Computed values

Calculations on Rb2TlYCl6 (space group P21/c, No. 14) with r²SCAN+rVV10 yield an electrons per atom (filled shells, Cl 3p) of 5.6 and a band centre from the valence band top (filled shells, Cl 3p) of -1.63 eV.

Calculations on Ca(NH2SO3)2·4H2O (space group C2/c, No. 15) with r²SCAN+rVV10 yield a gap slope with pressure of 136 meV/GPa, a calculated gap slope with log volume of -4.11 eV, a calculated least direct gap slope with log volume of -4.02 eV and a hydrostatic bulk modulus of 30.3 GPa.

With r²SCAN+rVV10, we obtain for KTlZn2Cl8 (space group C2/m, No. 12) an electrons per atom (filled shells, K 3p) of 6.0, a band centre from the valence band top (filled shells, K 3p) of -11.45 eV, an electrons per atom (filled shells, Tl 6s) of 1.0, a band centre from the valence band top (filled shells, Tl 6s) of -6.39 eV, an electrons per atom (filled shells, Tl 6p) of 1.3 and an electrons per atom (filled shells, Zn 3d) of 10.

With r²SCAN+rVV10, we obtain for AsOCl (arsenic oxychloride) (space group C2, No. 5) an electron mass (at 6° from [10−1]) of 0.45 m_e, an electron mass (along b) of 1.7 m_e and an electron mass (at 25° from [101]) of 3.8 m_e.

Calculations on CrNi6Pd (space group P4/mmm) with r2SCAN yield a shear modulus of 92.6 GPa, a Young's modulus of 238 GPa, a Poisson ratio of 0.29, a density of 9.30 g/cm³, a hydrostatic bulk modulus of 186 GPa and a universal anisotropy index of 0.80.

Calculations on SnGe3O8 (space group Immm) with r2SCAN yield a mean Bader basin volume (Sn) of 9.3 Å³, a mean Bader basin volume (Ge) of 6.2 Å³ and a mean Bader basin volume (O) of 11.5 Å³.

With r²SCAN+U shifted to the HSE06 gap, we obtain for NaZnMoF6 (space group P-31c, No. 163) a refractive index at long wavelengths of 1.53, an electronic permittivity of 2.33, a refractive index at 589 nm of 1.54, a birefringence at long wavelengths of 0.041, a birefringence at 589 nm of 0.044 and a Abbe number of 60.

Calculations on CaSbAsO6 (space group P-31c, No. 163) with r²SCAN with spin–orbit coupling yield a valence spin splitting of 0.00 meV, a valence spin splitting coefficient α of 0.00 eV Å, a conduction spin splitting of 0.00 meV and a conduction spin splitting coefficient α of 0.00 eV Å.